Computed values

Calculations on MgCp2 adsorbed on TiN(111), with a full layer of NH in the places of the next N (coverage 1.08 per nm², intact) with r²SCAN+rVV10 (remark: an idealized termination) yield a nearest nonbonded approach of adsorbate H to surface H of 2.05 Å.

Calculations on MeOH adsorbed on diamond(100)-(2×1), with one H on each dimer atom (coverage 0.99 per nm², intact) with r²SCAN+rVV10 yield a nearest nonbonded approach of adsorbate H to surface H of 2.08 Å, a largest-magnitude change in O-H bond length on adsorption (signed) of 0.002 Å, a largest-magnitude change in C-H bond length on adsorption (signed) of 0.001 Å and a largest-magnitude change in C-O bond length on adsorption (signed) of 0.000 Å.

Calculations on SiHMe3 adsorbed on β-Si3N4(0001) with 6.0 NH2 and 6.0 NH per nm² (coverage 0.67 per nm², intact) with r²SCAN+rVV10 yield a nearest nonbonded approach of adsorbate H to surface H of 2.33 Å.